Simulation summary

## polar orthorhombic hafnium dioxide, Vac_O-mediated F_O diffusion, charge state +1
RPA+ on HSE06's orbitals results
remark: At the highest saddle the closed shell isn't the lowest electronic state; If the spin changes on the way, to 2 unpaired electrons, the barrier in r2SCAN could be as low as 2.42 eV; If the spin changes on the way, to 2 unpaired electrons, the barrier in HSE06 could be as low as 2.57 eV; In r2SCAN, in the smaller cell, this record's own spin lies at only 1.73 eV at the highest saddle of the path with 2 unpaired electrons; this method missed its lab check
E_mig for diffusion along [0 0 1]: 2.75 eV

## MgAl2 [I4_1/amd], Al vacancy hopping, path: the easiest
r2SCAN on a learned potential's paths results
activation energy for migration: 0.63 eV